* Cu<sub>2</sub>CdSiSe<sub>4</sub> [I-42m]: HSE06 calculated E<sub>g</sub> 1.5 eV
* InSe<sub>3</sub> [P1]: DD-r²SCANH with spin-orbit coupling calculated E<sub>g</sub> 1.5 eV
* Li5YS4 [P2/m]: HSE06 calculated E<sub>g</sub> 3.5 eV
* Tl<sub>2</sub>CdTe<sub>2</sub> [P2<sub>1</sub>/c]: an optimally tuned hybrid with spin-orbit coupling calculated E<sub>g</sub> 1.3 eV
* CaBi<sub>4</sub>O<sub>8</sub> [P-1]: DD-r²SCANH with spin-orbit coupling calculated E<sub>g</sub> 2.1 eV
* Lu<sub>12</sub>BiSb<sub>3</sub>O<sub>28</sub> [C2/m]: r²SCANh calculated E<sub>g</sub> 3.4 eV
* Bi<sub>4</sub>TeS<sub>5</sub> [P2<sub>1</sub>/m]: HSE06 calculated E<sub>g</sub> 1.6 eV
* alpha-Na<sub>2</sub>PtO<sub>3</sub> [C2/c]: HSE06 calculated E<sub>g</sub> 3.2 eV
* BaFe12O19 [P63/mmc]: r²SCAN+U calculated E<sub>g</sub> 1.8 eV
* yttrium selenate [Pbcn]: HSE06 calculated E<sub>g</sub> 6.4 eV
* Ti<sub>3</sub>SnO<sub>8</sub> [P2]: DD-r²SCANH with spin-orbit coupling calculated E<sub>g</sub> 4.4 eV
* BaBeSiO<sub>4</sub> [Cm]: HSE06 calculated E<sub>g</sub> 6.3 eV